crystal, symmetry, case, method, remark, result
Nb-Mo-Tc compound NbMo₂Tc₃, P3̄m1, -, r²SCAN+rVV10, -, energy of formation -0.08 eV per atom
TcTe2, C2/m, -, vdW-DF-cx, -, energy of formation -0.16 eV per atom
thallium lead lanthanum selenide (TlPb₄LaSe₆), I4₁/amd, temperature: 300, r²SCAN+rVV10, -, lattice thermal conductivity in its best direction at 300 K by the Boltzmann equation in r2SCAN 1.17 W/(m K); mean lattice thermal conductivity with one isotope of each element at 300 K by the Boltzmann equation in r2SCAN 1.05 W/(m K); share of the heat-carrying phonons' scattering that is by four-phonon collisions at 300 K by the Boltzmann equation in r2SCAN 16.1 %; free path beyond which half of the heat is carried at 300 K by the Boltzmann equation in r2SCAN 3.6 nm; lattice thermal conductivity along a at 300 K by the Boltzmann equation in r2SCAN 1.17 W/(m K); lattice thermal conductivity along b at 300 K by the Boltzmann equation in r2SCAN 1.17 W/(m K)
Cs-Au-Tl-In compound Cs₈AuTl₆In₅, R3̄c, -, r²SCAN+rVV10, -, net moment 0.00 μB per atom
epsilon-vanadyl phosphate, Cc, -, r²SCAN, -, density 3.29 g/cm³; energy above competing phases -72 meV/atom; cohesive energy 5.59 eV/atom
sodium gallium vanadium oxide (Na₃Ga₂V₃O₁₂), C2/c, -, r²SCAN+U, -, volume 12.0 Å³ per atom
beryllium arsenide (BeAs), I4̄m2, -, r²SCAN, -, density 4.27 g/cm³; cohesive energy 3.33 eV/atom; states at Fermi level 0.283 per eV per atom
Ba₆Y₂CoTa₃O₁₈, R3̄, -, HSE, -, calculated band gap 4.65 eV
Ga₅As₅H₅I₂BrCl₂, Pmn2₁, -, "r²SCAN with independent particles and HSE06's gap, at long wavelengths", -, long-wave birefringence by independent particles 0.193; long-wave refractive index by independent particles 2.33
tantalum aluminum carbide (Ta₃Al₂C), P4₁32, -, r²SCAN, -, ratio of the second-greatest to the greatest of the three principal plasma energies 1; share of sunlight that a flat surface absorbs 45 %; transmittance of daylight through a film 200 nm thick 0.00 %; plasmonic quality −ε1/ε2 at 555 nm 0.00; reflectance at 555 nm 53 %; contrast of the reflectance between polarisations at 555 nm 0 points
Ti3NbB3O13, R3, -, DD-RSH-CAM with spin-orbit coupling, -, calculated excess of the least direct gap over the band gap by DD-RSH-CAM 0.06 eV
RbBiSb, C2/m, -, r²SCAN, -, density 5.31 g/cm³; cohesive energy 2.23 eV/atom
PdSeS, P2₁2₁2₁, -, r²SCAN+rVV10, -, energy of formation -0.32 eV per atom
terbium iridium germanide (TbIrGe), Pnma, -, r²SCAN, 4f moments left out, net moment 0.00 μB per atom
PtSbAs, P2₁3, -, r²SCANh, -, calculated least direct gap 0.96 eV; density 10.73 g/cm³; energy above competing phases 20 meV/atom
VNiAs, Pnma, -, r²SCAN, -, density 7.72 g/cm³; energy above competing phases -23 meV/atom; cohesive energy 4.55 eV/atom; states at Fermi level 0.41 per eV per atom
Zr₄BN₃, Pm3̄m, -, r²SCAN, -, "spread of the superconducting gap over the Fermi surface in r2SCAN, with any correction for spin-orbit coupling 62 %; London penetration depth without defects in r2SCAN, with any correction for spin-orbit coupling 47 nm; coherence length without defects in r2SCAN, with any correction for spin-orbit coupling 111 nm; product of λ and the phonons' mean square energy in r2SCAN, with any correction for spin-orbit coupling 1065 meV²; logarithmic mean energy of the phonons that couple in r2SCAN, with any correction for spin-orbit coupling 31.1 meV"
Mg3P8Te3, P21/m, -, "r²SCAN+rVV10 with independent particles and HSE06's gap, at long wavelengths", -, long-wave birefringence by independent particles 0.439; long-wave refractive index by independent particles 2.68
ReB3, P-3m1, -, "r²SCAN, with independent particles", -, film's extinction coefficient k at 193 nm 2.12; film's refractive index n at 193 nm 2.65
monoclinic gallium(III) oxide, -, -, a fit to the RPA's screening (on r²SCAN's bands), -, inverse range of the screening 1.46 Å⁻¹
tantalum cobalt aluminum germanide (Ta₇Co₈AlGe₈), F4̄3m, -, r²SCAN, -, largest atomic moment 0.20 μB; magnetisation 0.05 T; size of the spin polarisation at Fermi level 32 %; lead of parallel spins over the best other order 7.2 meV per magnetic atom
Hf8O15, Imm2, -, r²SCAN, -, density 10.52 g/cm³; energy above competing phases 87 meV/atom; cohesive energy 7.70 eV/atom
LiSrPO₄ (lithium strontium phosphate), P31c, -, "r²SCAN, for one domain at 0 K", -, size of the longitudinal piezoelectric coefficient d along c 0.3 pC/N
Pt-Au-In compound Pt₂Au₄In, I4/mmm, -, r²SCAN, -, energy of formation -0.16 eV per atom